| Formula | Space group | Theory | Result |
|---|---|---|---|
| orthorhombic Pr2SiO4Te | - | DFT (r2SCAN) | silicon electric field gradient (Vzz) 2.28 ×10²¹ V/m²; EFG asymmetry parameter η at the Si site 0.11; tellurium electric field gradient (Vzz) 6.49 ×10²¹ V/m²; EFG asymmetry parameter η at the Te site 0.03 |
| BaPo(BO3)2 | R-3 | DFT (r2SCAN) | barium electric field gradient (Vzz) -8.14 ×10²¹ V/m²; EFG asymmetry parameter η at the Ba site 0.00; Ba quadrupolar coupling magnitude 46.4 MHz; highest Ba NQR frequency 23.2 MHz; boron electric field gradient (Vzz) 2.64 ×10²¹ V/m²; EFG asymmetry parameter η at the B site 0.00 |
| SrPb5Br12 | C2/m | r²SCAN+rVV10 | strontium electric field gradient (Vzz) 2.19 ×10²¹ V/m²; EFG asymmetry parameter η at the Sr site 0.00; Sr quadrupolar coupling magnitude 16.1 MHz; highest Sr NQR frequency 2.69 MHz |
| Y2HfSe5 | Pnma | DFT (r2SCAN) | yttrium electric field gradient (Vzz) 3.21 ×10²¹ V/m²; EFG asymmetry parameter η at the Y site 0.87; hafnium electric field gradient (Vzz) -8.77 ×10²¹ V/m²; EFG asymmetry parameter η at the Hf site 0.94; Hf quadrupolar coupling magnitude 715 MHz; highest Hf NQR frequency 139 MHz |
| SrOs2F11 | I4/mcm | DFT (r2SCAN) | strontium electric field gradient (Vzz) 3.17 ×10²¹ V/m²; EFG asymmetry parameter η at the Sr site 0.00; Sr quadrupolar coupling magnitude 23.3 MHz; highest Sr NQR frequency 3.89 MHz |
| HfCd2In | P4/mmm | DFT (r2SCAN) | hafnium electric field gradient (Vzz) 1.93 ×10²¹ V/m²; EFG asymmetry parameter η at the Hf site 0.00; Hf quadrupolar coupling magnitude 157 MHz; highest Hf NQR frequency 33.7 MHz; cadmium electric field gradient (Vzz) 9.83 ×10²¹ V/m²; EFG asymmetry parameter η at the Cd site 0.11 |
| MnZn5 | Cmmm | DFT (r2SCAN) | manganese electric field gradient (Vzz) 1.52 ×10²¹ V/m²; EFG asymmetry parameter η at the Mn site 0.17; Mn quadrupolar coupling magnitude 12.1 MHz; highest Mn NQR frequency 3.62 MHz |
| Ti3FeCu2Al3 | P-62m | DFT (r2SCAN) | titanium electric field gradient (Vzz) -1.85 ×10²¹ V/m²; EFG asymmetry parameter η at the Ti site 0.96; Ti quadrupolar coupling magnitude 11.1 MHz; highest Ti NQR frequency 2.14 MHz; iron electric field gradient (Vzz) 4.93 ×10²¹ V/m²; EFG asymmetry parameter η at the Fe site 0.00 |
| CaBiTaO6 | P-31c | DFT (r2SCAN) | oxygen electric field gradient (Vzz) 7.78 ×10²¹ V/m²; EFG asymmetry parameter η at the O site 0.34; O quadrupolar coupling magnitude 4.82 MHz; highest O NQR frequency 1.41 MHz |
| AcTeF | P63/mmc | r²SCAN+rVV10 | actinium electric field gradient (Vzz) 23.4 ×10²¹ V/m²; EFG asymmetry parameter η at the Ac site 0.00; tellurium electric field gradient (Vzz) 8.56 ×10²¹ V/m²; EFG asymmetry parameter η at the Te site 0.00; fluorine electric field gradient (Vzz) -4.72 ×10²¹ V/m²; EFG asymmetry parameter η at the F site 0.00 |
| WPd6Cu5 | Cmmm | DFT (r2SCAN) | tungsten electric field gradient (Vzz) 2.85 ×10²¹ V/m²; EFG asymmetry parameter η at the W site 0.70 |
| (NH4)2Mn(SO4)F3 | P21/c | r²SCAN+U+rVV10 | sulfur electric field gradient (Vzz) 2.52 ×10²¹ V/m²; EFG asymmetry parameter η at the S site 0.72; S quadrupolar coupling magnitude 4.24 MHz; highest S NQR frequency 2.29 MHz |